DFT results

Q: What does DFT (PBEsol) give for NiLa2SiO6 (P4/mmm) (at p = 6 GPa) (remark: not the ground state)?
A: The total magnetic moment per atom is 0.05 μB/atom.

Task: estimate the PW91 result for NiCuFe2 (R-3m).
Answer: total magnetic moment per atom 1.38 μB/atom